{"formula": "zircon-type hafnium silicate", "case": "P atom occupying a Si lattice site neighboring a La atom occupying a Hf lattice site, charge -1, spin 1/2, about C1 symmetry, nucleus: P with 4 O at 1.58 to 1.68 Å, part of the defect and with the most spin", "xc": "DD-PBE0 on HSE06 geometries", "remark": "this charge is never the stable one; the isotropic part lacks core polarization", "isotropic ³¹P hyperfine coupling a [MHz]": 2800, "axial ³¹P hyperfine coupling b (A∥ = a + 2b) [MHz]": 138}
{"formula": "zinc-blende GaP", "sg": "F-43m", "case": "Si on P's site, charge 0, spin 1/2, about Cs symmetry, nucleus: P with 4 Ga at 2.36 to 2.39 Å, 3.82 Å from the atom with the most spin, mean of 2 alike", "xc": "PBEsol on HSE06 geometries", "remark": "probably depends on the cell's size; sensitive to the k-mesh; the isotropic part lacks core polarization; in a test radical the isotropic part was over 25% off the all-electron value", "isotropic ³¹P hyperfine coupling a [MHz]": 17.8, "axial ³¹P hyperfine coupling b (A∥ = a + 2b) [MHz]": 16.1}
{"formula": "zinc-blende InP", "sg": "F-43m", "case": "S on P's site next to a vacancy of P, charge +1, spin 1/2, about C1 symmetry, nucleus: P with 4 In at 2.54 to 2.56 Å, 2.56 Å from the atom with the most spin", "xc": "PBEsol on HSE06 geometries", "remark": "this charge is never the stable one; the isotropic part lacks core polarization; in a test radical the isotropic part was over 25% off the all-electron value", "isotropic ³¹P hyperfine coupling a [MHz]": 123, "axial ³¹P hyperfine coupling b (A∥ = a + 2b) [MHz]": 21.8}